Computed values

* amorphous InGaZnO4 of low density (5.24 g/cm³), Ga atom (bonded to 4 O; 3.69 Å from the defect) at interstitial H (charge -1; as H on metal; nearest metals Ga at 1.6 Å, Zn at 1.7 Å, In at 3.3 Å, Ga at 3.4 Å and In at 3.4 Å): DFT (r2SCAN) (remark: not checked against measurements; a learned potential made the glass; usually not the lowest form at this charge; without the cell's charged background, about 0.2 eV higher per unit of positive charge; with the core hole its sign may differ) Ga 1s binding energy shift in the initial-state approximation, relative to the Ga mean in the pristine film 0.07 eV, initial-state contribution to the Ga 1s binding energy shift, referenced to the same atom with no defect present -0.04 eV
* In-Ga-O in the amorphous phase (In:Ga at. ratio 3:1), Ga atom (bonded to 4 O; 2.66 Å from the defect) at an O vacancy holding one H (charge +1; as H on metal; the missing O was bonded to 1 In and 2 Ga; nearest metals Ga at 1.7 Å, In at 2.2 Å, Ga at 2.4 Å, Ga at 2.7 Å and Ga at 3.5 Å): DFT (r2SCAN) (remark: not checked against measurements; a learned potential made the glass; without the cell's charged background, about 0.2 eV higher per unit of positive charge; with the core hole its sign may differ) Ga 1s binding energy shift in the initial-state approximation, relative to the Ga mean in the pristine film -0.02 eV, initial-state contribution to the Ga 1s binding energy shift, referenced to the same atom with no defect present 0.20 eV
* amorphous In-Ga-Zn oxide (In:Ga:Zn = 1:3:6), Ga atom (bonded to 4 O; 3.20 Å from the defect) at interstitial H (charge -1; as a hydroxyl; nearest metals Ga at 2.3 Å, Zn at 2.4 Å, Zn at 2.7 Å, Zn at 2.8 Å and In at 3.0 Å): DFT (r2SCAN) (remark: not checked against measurements; a learned potential made the glass; metals trap two of the electrons, and in HSE06 such forms are almost never as stable as charge +1; without the cell's charged background, about 0.2 eV higher per unit of positive charge; with the core hole its sign may differ) Ga 1s binding energy shift in the initial-state approximation, relative to the Ga mean in the pristine film 0.33 eV, initial-state contribution to the Ga 1s binding energy shift, referenced to the same atom with no defect present 0.22 eV
* amorphous Ga$_2$O$_3$ (a-Ga$_2$O$_3$), Ga atom (bonded to 4 O and 1 H; to 5 O without the defect; 1.77 Å from the defect) at an O vacancy holding one H (charge +1; as H on metal; the missing O was bonded to 3 Ga; nearest metals Ga at 1.7 Å, Ga at 1.9 Å, Ga at 2.5 Å, Ga at 3.1 Å and Ga at 3.5 Å): DFT (r2SCAN) (remark: not checked against measurements; a learned potential made the glass; without the cell's charged background, about 0.2 eV higher per unit of positive charge; with the core hole its sign may differ) Ga 1s binding energy shift in the initial-state approximation, relative to the Ga mean in the pristine film 0.56 eV, initial-state contribution to the Ga 1s binding energy shift, referenced to the same atom with no defect present 0.64 eV
* amorphous InGaZnO_x (In/Ga/Zn molar ratio 2/1/1), Ga atom (neighbours O at 1.85, 1.87, 1.93, 1.97 and 2.02 Å; nearest metal Ga at 2.99 Å), pristine, quenched model 2: DFT (r2SCAN) (remark: not checked against measurements; a learned potential made the glass) Ga 1s binding energy shift in the initial-state approximation, relative to the Ga mean in the pristine film -0.14 eV
* amorphous In-Ga-Zn oxide (In:Ga:Zn = 1:3:2), Ga atom (bonded to 4 O; to 5 O without the defect; 3.84 Å from the defect) at an O vacancy (charge +2; the missing O was bonded to 2 In, 1 Ga and 1 Zn; nearest metals Ga at 2.1 Å, In at 2.3 Å, Zn at 2.5 Å, In at 2.7 Å and Ga at 3.6 Å): DFT (r2SCAN) (remark: not checked against measurements; a learned potential made the glass; includes a lasting rearrangement of the glass; without the cell's charged background, about 0.2 eV higher per unit of positive charge; with the core hole its sign may differ) Ga 1s binding energy shift in the initial-state approximation, relative to the Ga mean in the pristine film -0.46 eV, initial-state contribution to the Ga 1s binding energy shift, referenced to the same atom with no defect present 0.06 eV
* In-Ga-O in the amorphous phase (In:Ga at. ratio 1:2), Ga atom (bonded to 4 O; 3.41 Å from the defect) at an O vacancy (charge 0; the missing O was bonded to 2 In and 1 Ga; nearest metals Ga at 1.6 Å, In at 1.9 Å, In at 2.4 Å, Ga at 3.0 Å and Ga at 3.4 Å): DFT (r2SCAN) (remark: not checked against measurements; a learned potential made the glass; with the core hole its sign may differ) Ga 1s binding energy shift in the initial-state approximation, relative to the Ga mean in the pristine film 0.23 eV, initial-state contribution to the Ga 1s binding energy shift, referenced to the same atom with no defect present -0.03 eV
* amorphous In-Ga oxide (In:Ga = 1:1), Ga atom (bonded to 4 O; 3.58 Å from the defect) at interstitial H (charge +1; as a hydroxyl; nearest metals Ga at 2.4 Å, In at 2.6 Å, Ga at 2.9 Å, In at 3.0 Å and In at 3.2 Å): DFT (r2SCAN) (remark: not checked against measurements; a learned potential made the glass; without the cell's charged background, about 0.2 eV higher per unit of positive charge; with the core hole its sign may differ) Ga 1s binding energy shift in the initial-state approximation, relative to the Ga mean in the pristine film 0.04 eV, initial-state contribution to the Ga 1s binding energy shift, referenced to the same atom with no defect present 0.07 eV
* In-Ga-O in the amorphous phase (In:Ga at. ratio 1:5), Ga atom (bonded to 4 O; 3.40 Å from the defect) at an O vacancy (charge 0; the missing O was bonded to 1 In and 2 Ga; nearest metals In at 1.5 Å, Ga at 1.8 Å, Ga at 2.5 Å, Ga at 3.4 Å and Ga at 3.7 Å): DFT (r2SCAN) (remark: not checked against measurements; a learned potential made the glass; with the core hole its sign may differ) Ga 1s binding energy shift in the initial-state approximation, relative to the Ga mean in the pristine film 0.10 eV, initial-state contribution to the Ga 1s binding energy shift, referenced to the same atom with no defect present 0.02 eV
* amorphous In-Ga-Zn oxide (In:Ga:Zn = 1:4:1), Ga atom (neighbours O at 1.88, 1.92, 1.93, 1.95 and 1.97 Å; nearest metal Ga at 2.93 Å; 2.12 Å from the defect) at an O vacancy (charge +2; the missing O was bonded to 3 Ga; nearest metals Ga at 1.8 Å, Ga at 2.1 Å, Ga at 2.3 Å, In at 2.8 Å and Ga at 3.3 Å): DFT (r2SCAN) (remark: not checked against measurements; a learned potential made the glass; includes a lasting rearrangement of the glass; without the cell's charged background, about 0.2 eV higher per unit of positive charge; with the core hole its sign may differ) Ga 1s binding energy shift in the initial-state approximation, relative to the Ga mean in the pristine film 0.09 eV, initial-state contribution to the Ga 1s binding energy shift, referenced to the same atom with no defect present 0.67 eV
* amorphous InGaZnO_x (In/Ga/Zn molar ratio 1/2/1), Ga atom (bonded to 4 O; 3.37 Å from the defect) at an O vacancy (charge +2; the missing O was bonded to 3 Ga; nearest metals Ga at 2.0 Å, Ga at 2.1 Å, Ga at 2.2 Å, Zn at 2.7 Å and Zn at 3.1 Å): DFT (r2SCAN) (remark: not checked against measurements; a learned potential made the glass; without the cell's charged background, about 0.2 eV higher per unit of positive charge; with the core hole its sign may differ) Ga 1s binding energy shift in the initial-state approximation, relative to the Ga mean in the pristine film -0.05 eV, initial-state contribution to the Ga 1s binding energy shift, referenced to the same atom with no defect present 0.13 eV
* Ga-Zn-O in the amorphous phase (Ga:Zn at. ratio 2:1), Ga atom (bonded to 4 O; 3.40 Å from the defect) (the lower in shift of 2 such) at an O vacancy holding two H (charge 0; as two H on metals; the missing O was bonded to 3 Ga; nearest metals Ga at 1.9 Å, Ga at 2.0 Å, Ga at 2.4 Å, Ga at 3.3 Å and Ga at 3.4 Å): DFT (r2SCAN) (remark: not checked against measurements; a learned potential made the glass; with the core hole its sign may differ) Ga 1s binding energy shift in the initial-state approximation, relative to the Ga mean in the pristine film 0.12 eV, initial-state contribution to the Ga 1s binding energy shift, referenced to the same atom with no defect present -0.07 eV